First-principles data

[PBE] HgIn (R3̄m), silver-for-indium substitution, on 1 of 16 sublattice sites (remark: doubtful: the k-mesh, or the interpolation on it, may be too coarse): density of states within about 0.4 eV of the Fermi level = 0.406 states/eV per atom
[WC] MgCu2-type SrPt₂: density of states within about 0.4 eV of the Fermi level = 0.568 states/eV per atom
[PBEsol] ZrN (P6₃/mmc): density of states within about 0.4 eV of the Fermi level = 0.261 states/eV per atom
[r²SCAN] SnSi₂Ge₃ (P3m1), neutral oxygen in an interstitial position, 24-site supercell: density of states within about 0.4 eV of the Fermi level = 0.048 states/eV per atom
[PBEsol] In3PSb2 (P3m1): density of states within about 0.4 eV of the Fermi level = 0.068 states/eV per atom, shear modulus (Hill average) = 22.13 GPa, Young's modulus (Hill average) = 57.57 GPa, elastic constant C11 = 80.42 GPa, elastic constant C12 = 33.39 GPa, elastic constant C13 = 28.69 GPa
[r2SCAN+rVV10] NbW₃Se₈ (Pmm2), phosphorus-for-selenium substitution (site 1 of 4), x_P = 6.25%: density of states within about 0.4 eV of the Fermi level = 0.381 states/eV per atom
[WC] Hf6ZrTiN8 (Fm-3m): density of states within about 0.4 eV of the Fermi level = 0.330 states/eV per atom
[WC] Ba₂Pd₇Hg₃O₁₄ (C2/m): density of states within about 0.4 eV of the Fermi level = 0.188 states/eV per atom
[PBEsol] FeCo5 (P-6m2), Ni substituting for Co (site 3 of 3), 5% Ni: density of states within about 0.4 eV of the Fermi level = 1.154 states/eV per atom, spin polarisation near the Fermi level = -29.24 %, net spin moment of the cell = 39.11 μB, largest spin moment on one atom = 2.170 μB
[vdW-DF] L12 PdNi₃: density of states within about 0.4 eV of the Fermi level = 1.537 states/eV per atom, spin polarisation near the Fermi level = -67.48 %, largest spin moment on one atom = 0.696 μB
[PBE] Rb₄VS₄ (P4̄3m), neutral vanadium vacancy, 36-site supercell: density of states within about 0.4 eV of the Fermi level = 0.214 states/eV per atom, spin polarisation near the Fermi level = -45.01 %, net spin moment of the cell = 0.999 μB, largest spin moment on one atom = 0.126 μB
[PBE] A15 Ta₃Sb, lead-for-antimony substitution, on 1 of 8 sublattice sites: density of states within about 0.4 eV of the Fermi level = 0.510 states/eV per atom
[PBEsol] AlB2-type TiB2 (P6/mmm): density of states within about 0.4 eV of the Fermi level = 0.133 states/eV per atom
[PBE] L12 FeCu₃ (remark: not the ground state; doubtful): density of states within about 0.4 eV of the Fermi level = 1.152 states/eV per atom, spin polarisation near the Fermi level = -78.23 %
[PBEsol] WC-type NbN, sulfur-for-nitrogen substitution, on 1 of 18 sublattice sites: density of states within about 0.4 eV of the Fermi level = 0.115 states/eV per atom
[PW91] WMoGeSi₃ (Cm), arsenic-for-germanium substitution, x_As = 25%: density of states within about 0.4 eV of the Fermi level = 0.185 states/eV per atom
[r²SCAN] Ti₂NbN₃ (I4/mmm), neutral nitrogen vacancy (next to 4 Nb and 2 Ti), 30-site supercell: density of states within about 0.4 eV of the Fermi level = 0.417 states/eV per atom
[PBE+D3(BJ)] ZrMoS₃Te (P3m1) (remark: doubtful): density of states within about 0.4 eV of the Fermi level = 0.222 states/eV per atom
[WC] TaWSi4 (P-1): density of states within about 0.4 eV of the Fermi level = 0.242 states/eV per atom
[r²SCAN] ZrSn₃AsTe₇ (R3̄m), pair arrangement: intermediate: density of states within about 0.4 eV of the Fermi level = 0.504 states/eV per atom
[PBEsol] Cr₃Ga (Pm3̄n), mercury-for-gallium substitution, x_Hg = 12.5%: density of states within about 0.4 eV of the Fermi level = 0.711 states/eV per atom
[MS2] ZrMoN₂ (P6̄), lead-for-zirconium substitution (3-fold site), x_Pb = 16.7%: density of states within about 0.4 eV of the Fermi level = 0.344 states/eV per atom
[PBEsol] β-tin Si (I4₁/amd): density of states within about 0.4 eV of the Fermi level = 0.384 states/eV per atom
[WC] CsK3 (Fm-3m) (remark: doubtful: the pseudopotential, basis or grid may have caused an error): density of states within about 0.4 eV of the Fermi level = 0.721 states/eV per atom, energy of mixing from Cs and K in the Im-3m structure = -7.077 meV/atom
[PBEsol] B2 FeTi: density of states within about 0.4 eV of the Fermi level = 0.394 states/eV per atom
[PBE] WMo₃C₄ (Pmm2): density of states within about 0.4 eV of the Fermi level = 0.214 states/eV per atom
[MS2] SrAg2 (Imma), La substituting for Sr, 25% La: density of states within about 0.4 eV of the Fermi level = 0.504 states/eV per atom
[RPBE] LuTe₃, freestanding sheet (remark: doubtful): density of states within about 0.4 eV of the Fermi level = 0.261 states/eV per atom
[PBE] Ir₃NiPt₂Cu₃ (P31m): density of states within about 0.4 eV of the Fermi level = 1.142 states/eV per atom, spin polarisation near the Fermi level = -7.39 %, largest spin moment on one atom = 0.612 μB, energy of mixing from IrNiCu and IrPtCu in the P3m1 structure = -14.94 meV/atom
[AM05] SnGe₃ (P3m1), phosphorus-for-tin substitution (next to 1 Ge and 3 Sn), x_P = 11.1%: density of states within about 0.4 eV of the Fermi level = 0.161 states/eV per atom
[optB88-vdW] Ti₃VC₂N₂ (R3m): density of states within about 0.4 eV of the Fermi level = 0.404 states/eV per atom
[LDA] BaLaAuSi3 (Amm2), As substituting for Si (site 1 of 6), 1 in 12: density of states within about 0.4 eV of the Fermi level = 0.497 states/eV per atom